{"compound": "4H-SiC", "space_group": "P63mc", "system": "Zn on Si's site, 4H polytype, hexagonal (h) Si site, charge -1, 1 unpaired electron", "method": "PBEsol", "remark": "its small supercell probably lowers the symmetry; rough, as its electronic state depends on the k-points; sensitive to a small gap between the defect's levels", "minimum principal value of the onsite force-constant tensor Φii of the zinc atom [eV/Å²]": 8.9, "on-site force constant of Zn along the intermediate principal axis [eV/Å²]": 12.6, "maximum principal value of the onsite force-constant tensor Φii of the zinc atom [eV/Å²]": 13.4}